{"compound": "CoSi2", "space_group": "#225", "system": "cleavage fracture along a (111) sheet of B_i defects, fluorite-type structure, 2.05 B per nm² or 1 per 4 primitive cells of the plane, neutral cell, cut between atomic planes 1.53 Å apart, with Si outermost on both sides", "method": "PBEsol on rescaled r²SCAN geometries", "remark": "not checked against measurements", "change in work of separation per B solute atom vs. the undoped crystal, without surface relaxation [eV]": -0.68, "peak cohesive stress in unrelaxed cleavage, approximated by the stress at r2SCAN's peak-stress opening [GPa]": 26.8, "peak traction change Δσ_max/σ_max,0 relative to the pure crystal (estimated at the r²SCAN peak opening) [%]": -8.1}
{"compound": "Cu", "space_group": "#225", "system": "cleavage fracture along a (100) sheet of B_i defects, 3.92 B per nm² or 1 per 4 primitive cells of the plane, neutral cell, cut between atomic planes 1.79 Å apart", "method": "r²SCAN+rVV10 on r²SCAN geometries", "remark": "not checked against measurements", "change in work of separation per B solute atom vs. the undoped crystal, without surface relaxation [eV]": -0.67, "peak cohesive stress in unrelaxed cleavage, approximated by the stress at r2SCAN's peak-stress opening [GPa]": 24.0, "peak traction change Δσ_max/σ_max,0 relative to the pure crystal (estimated at the r²SCAN peak opening) [%]": -4.9}